Within HSE06 on r²SCAN geometries, the 24 Zn atoms in InGaZnO₄ (amorphous, quench rate = 270 K/ps) (pristine, quenched model 6) (remark: such values missed their lab check; a learned potential made the glass) is found to have a mean absolute ⁶⁷Zn quadrupolar coupling constant C_Q over all sites of 25.4 MHz, a mean absolute ⁶⁷Zn quadrupolar coupling constant C_Q over the 19 sites coordinated by 4 O atoms of 24.9 MHz and a mean absolute ⁶⁷Zn quadrupolar coupling constant C_Q over the 4 sites coordinated by 5 O atoms of 22.1 MHz.
The 14 Zn atoms in amorphous In-Ga-Zn oxide (In:Ga:Zn = 2:2:1) (defect-free, quenched sample 6) was studied in r²SCAN with semicore states (remark: such values missed their lab check; a learned potential made the glass), where its mean absolute ⁶⁷Zn quadrupolar coupling constant C_Q over all sites equals 20.9 MHz, its mean absolute ⁶⁷Zn quadrupolar coupling constant C_Q over the 8 sites coordinated by 4 O atoms equals 20.6 MHz and its mean absolute ⁶⁷Zn quadrupolar coupling constant C_Q over the 5 sites coordinated by 5 O atoms equals 22.4 MHz.